First-principles data

## ordered Mg₀.₂₅Zn₀.₇₅Se (P4̄3m), Te substitutional on Se (Te_Se), 1 in 16
DFT (r2SCAN) results
substitution energy: 0.8 eV

## SbSeCl, S substitutional on Cl (S_Cl) in a sheet, 1 in 12
MS1 results
remark: doubtful: it includes the strain energy of another functional's geometry
substitution energy: 1.6 eV

## ilmenite-type zinc metasilicate, Fe substitutional on Zn (Fe_Zn), 1 in 8
SCAN+rVV10 results
remark: doubtful: it includes the strain energy of another functional's geometry
substitution energy: 1.1 eV

## TlO4Br (Pnma), Cd substituting for Tl, 1 in 4
DFT (LDA) results
remark: doubtful: it includes the strain energy of another functional's geometry
substitution energy: 0.3 eV

## triiron silicide (Fm3̄m), Pt substitutional on Fe (Pt_Fe) (next to 4 Fe and 4 Si), 1 in 24
DFT (PBEsol) results
substitution energy: 0.1 eV

## In5GaP3As3 (Pmm2), Ge substituting for P (site 3 of 3), 1 in 6
DFT (PBEsol) results
remark: doubtful
substitution energy: 1.2 eV

## Y₃ScPt₁₂ (P4/mmm), Ca substitutional on Y (Ca_Y) (site 2 of 2), 1 in 6
DFT (r2SCAN) results
substitution energy: 1.8 eV

## ZrSn₃S₆Se₂ (P3m1), Te substitutional on Se (Te_Se) (next to 3 Zr), 1 in 6
r2SCAN+rVV10 results
substitution energy: 0.9 eV

## Sr₂Pd₃InGe₄ (C222), Sb substitutional on Ge (Sb_Ge) (site 2 of 3), 1 in 12
DFT (LDA) results
remark: doubtful: it includes the strain energy of another functional's geometry
substitution energy: 0.1 eV

## WC-type molybdenum monocarbide, Au substitutional on Mo (Au_Mo), 1 in 18
r2SCAN+SOC results
remark: doubtful: it includes the strain energy of another functional's geometry
substitution energy: 5.1 eV

## rhombohedral barium bismuth oxide, Zr substitutional on Ba (Zr_Ba), 1 in 8
r2SCAN+SOC results
substitution energy: -1.5 eV

## disilver carbonate (P2₁/m), Au substitutional on Ag (Au_Ag), 1 in 12
DFT (r2SCAN) results
substitution energy: 0.6 eV

## Cs2LiIrBr6 (P-3m1), Cl substituting for Br, 1 in 18
r2SCAN+D3(BJ)-ATM results
substitution energy: -0.3 eV

## Sr2Au4ZnSi3 (C222), Sn substituting for Si (5-fold site), 1 in 9
vdW-DF results
remark: doubtful: it includes the strain energy of another functional's geometry
substitution energy: -0.1 eV

## ordered ScVGe₀.₅Si₀.₅ (P4mm), Sb substitutional on Ge (Sb_Ge), 1 in 4
DFT (PBEsol) results
substitution energy: 0.4 eV

## PtSbSe (P3m1), Ge substitutional on Sb (Ge_Sb), 1 in 9
DFT (PBEsol) results
substitution energy: 0.5 eV